lithium protactinium sulfide (LiPa₃S₈) (Amm2, No. 38) | r2SCAN+rVV10 | theoretical density: 5.15 g/cm³ | formation energy ΔE_cp relative to the most competing phases: 103 meV atom⁻¹ | cohesive energy of the solid: 5.55 eV per atom
AgRa2O3 (C2/m) | r²SCAN | theoretical density: 8.53 g/cm³ | formation energy ΔE_cp relative to the most competing phases: -57 meV atom⁻¹ | cohesive energy of the solid: 4.29 eV per atom
thallium fluoride (TlF) (I4₁/amd, No. 141) | rev-vdW-DF2 | theoretical density: 8.02 g/cm³ | formation energy ΔE_cp relative to the most competing phases: 11 meV atom⁻¹ [measured: TlF (Pbcm): density 8.36 g/cm³ (293 K)]
ZrHg intermetallic (P4/mmm, No. 123) | r²SCAN | theoretical density: 11.35 g/cm³ | formation energy ΔE_cp relative to the most competing phases: -58 meV atom⁻¹ | DOS(E_F): 0.54 per eV per atom
FrUTaO6 (Pnma) | r²SCAN | theoretical density: 7.71 g/cm³ | formation energy ΔE_cp relative to the most competing phases: -37 meV atom⁻¹
RuBe₂ intermetallic (P6̄2m, No. 189) | r²SCAN | theoretical density: 6.26 g/cm³ | formation energy ΔE_cp relative to the most competing phases: 450 meV atom⁻¹ | cohesive energy of the solid: 4.61 eV per atom | DOS(E_F): 0.44 per eV per atom
strontium bismuth niobium oxide (Sr₂BiNbO₆) (R3, No. 146) | r²SCAN | theoretical density: 6.08 g/cm³ | cohesive energy of the solid: 5.62 eV per atom
WOSBr (C2, No. 5) | r2SCAN+rVV10 | theoretical density: 6.37 g/cm³ | formation energy ΔE_cp relative to the most competing phases: 28 meV atom⁻¹ | cohesive energy of the solid: 5.24 eV per atom